Ge2O6Si [P4_2/mnm, tetragonal]; r2SCAN, averaged at 300 K, over all directions; direction-averaged hole mass 1.37 m_0
MgZnO2 [P4/nmm]; r2SCAN, averaged at 300 K, over all directions; direction-averaged hole mass 0.89 m_0
NaLu2AgO4 [P-3m1]; r2SCAN+rVV10, without spin-orbit coupling, averaged at 300 K, over all directions; direction-averaged hole mass 3.00 m_0
rocksalt CaO [Fm-3m, cubic]; r2SCAN, averaged at 300 K, over all directions; direction-averaged hole mass 1.41 m_0
LiGaS2 [Pna21]; r2SCAN, averaged at 300 K, over all directions; direction-averaged hole mass 1.17 m_0
CsPrTeCl2 [Pnma]; r2SCAN+rVV10, without spin-orbit coupling, averaged at 300 K, over all directions; direction-averaged hole mass 1.09 m_0
Ga2S3 [I-4, tetragonal]; r2SCAN+rVV10, without spin-orbit coupling, averaged at 300 K, over all directions; direction-averaged hole mass 9.61 m_0
LiGaSn2O6 [Pnn2]; r2SCAN+rVV10, averaged at 300 K; direction-averaged hole mass 2.94 m_0
SbO(AsO4) [Pnma]; r2SCAN+rVV10, averaged at 300 K; direction-averaged hole mass 3.44 m_0
AuCs4I3 [P4/mmm, tetragonal]; r2SCAN+rVV10, without spin-orbit coupling, averaged at 300 K, over all directions; direction-averaged hole mass 1.76 m_0
GeO3Ra [R-3m, rhombohedral]; r2SCAN, averaged at 300 K, over all directions; direction-averaged hole mass 3.70 m_0
As8Ho5InO32Tl2 [Pmm2, orthorhombic]; r2SCAN+rVV10, averaged at 300 K; direction-averaged hole mass 4.02 m_0
As2S3 [I213]; r2SCAN+rVV10, without spin-orbit coupling, averaged at 300 K, over all directions; direction-averaged hole mass 3.25 m_0
O2SrZn [Pnma, orthorhombic]; r2SCAN, without spin-orbit coupling, averaged at 300 K, over all directions; direction-averaged hole mass 2.21 m_0
CaF6Sn [P4_2/m, tetragonal]; r2SCAN, averaged at 300 K, over all directions; direction-averaged hole mass 4.55 m_0